Calculated properties

According to perturbation theory (r2SCAN), Br5Ca4Sb (P2/m) has an ε∞ used in AMSET of 3.9.
At the r²SCAN level, C2Mo3 (Fddd) shows a formation energy per atom of -0.04 eV per atom. In experiments on C2Mo3 (phase not stated), the formation enthalpy is -64 kJ/mol.
According to r2SCAN+rVV10, Ca4Sn3S5 (I4/mmm) has a second-largest principal plasma energy ħω_p as a fraction of the largest of 1, a solar absorptivity of a planar surface of 58 %, a luminous transmittance in daylight (200 nm film) of 0.00 %, a negative of the ratio of the real to the imaginary part of the permittivity at 555 nm of 0.00, a reflectance at 555 nm of 36 % and a polarised reflectance contrast ΔR at 555 nm of 12 points.
At the Boltzmann equation in PET-MAD, on a structure that the potential relaxed and DFT didn't level, O8Ta2Te (P21/c) (temperature: 300) shows a proportion of lattice thermal conductivity due to interband phonon tunnelling at 300 K (Boltzmann transport, machine-learned interatomic potential) of 4.99 %, a fraction of the scattering of heat-carrying phonons arising from four-phonon (4ph) processes at 300 K in a Boltzmann transport calculation with a machine learning interatomic potential (MLIP) of 4.2 %, a mean free path above which phonons carry half of the heat at 300 K (Boltzmann transport, machine-learned potential) of 39.0 nm, a MLIP lattice thermal conductivity in the a direction at 300 K from the phonon BTE of 6.55 W m-1 K-1, a lattice thermal conductivity κb at 300 K from BTE calculations with an ML potential of 13.91 W m-1 K-1 and a phonon thermal conductivity along the c axis at 300 K from the BTE with an ML potential of 16.79 W m-1 K-1.
At the r²SCAN level, Bi2NiO6 (Pbcn) shows a crystal density of 8.56 g cm⁻³, a decomposition energy ΔEd (compound minus competing phases) of 73 meV per atom and a cohesive energy of the solid of 3.88 eV per atom.
At the r²SCAN level, the Co4InMn2Sn (10-11) surface (R-3m) shows a surface energy per unit area of 1.58 J m⁻².
At the anisotropic Eliashberg theory in r2SCAN level, CN4Nb2Ti3 (P-3m1) shows an anisotropic Migdal–Eliashberg critical temperature Tc calculated with r²SCAN of 2.9 K.
According to r²SCAN, the PdScTe (111) surface (Pnma) has a surface energy per unit area of 0.13 J m⁻².
At the HSE06 level, Ca3Al2Si3S12 (Ia-3d) shows a dominant Raman peak frequency from the HSE06 hybrid functional of 417 1/cm, a HSE06-calculated scattering efficiency S of the strongest Raman band above 50 cm⁻¹ of 335.7 10⁻⁹ per cm and steradian, a HSE06 Raman efficiency summed over all non-longitudinal modes above 50 cm⁻¹ of 968.8 10⁻⁹ per cm and steradian, an area of the most intense Raman band as a percentage of the total spectral area (HSE06) of 35 % and a maximum phonon frequency ω_max at Γ (HSE06, no NAC) of 551 1/cm.
At the r²SCAN level, copper iron selenide (P-42m) shows a largest local moment of 3.29 Bohr magnetons, a magnetization of 0.00 T and an energy by which FM order is favored over the best competing order of -373 meV per magnetic atom.
At the r2SCAN+rVV10 level, the (101) surface of SiTe4 (P-4) (remark: perhaps lowered by a distortion) shows a surface energy per unit area of 0.31 J m⁻².
According to Meep, on r2SCAN, O12TaY6 (R-3) has a WGP extinction ratio at 365 nm of 0.0 dB and a TM transmittance of the wire-grid polarizer at 365 nm of 96 %.
According to r²SCAN, AgHf2LaO12Sr2Zr2 (P1) has a net magnetization of 0.00 μB per atom.
At the r²SCAN level, KBaPb2Hf2TiTaS12 (P-1) shows an average volume per atom of 23.2 A^3/atom.
At the Eliashberg theory (on r2SCAN's linear response, with PBEsol's spin-orbit correction) level, AuCa2In8 (P4/mmm) shows a Sommerfeld coefficient γ (r2SCAN, SOC-corrected where applicable) of 18.24 mJ/(mol K²), an anisotropic Eliashberg Tc (r2SCAN, with any spin-orbit correction) of 1.8 K, an electron-phonon coupling constant λ of 0.68, a r2SCAN superconducting transition temperature from isotropic Eliashberg theory including any spin-orbit correction of 1.7 K, a spread of the SC gap Δ(k) over the FS (r2SCAN, incl. any SOC correction) of 23 % and a defect-free London length λL calculated with r2SCAN, including the spin-orbit correction if any of 47 nm.
At the phonons alone in r2SCAN, at 300 K level, Ca2N4Y3 (R-3m) (spin-orbit: if heavy) shows an intrinsic (phonon-limited) resistivity ρe-ph at T = 300 K (r²SCAN plus SOC correction, if any) of 12.53 micro-ohm cm and a conduction-electron mean free path at 300 K calculated with r2SCAN plus any correction for spin-orbit interaction of 59.9 nm.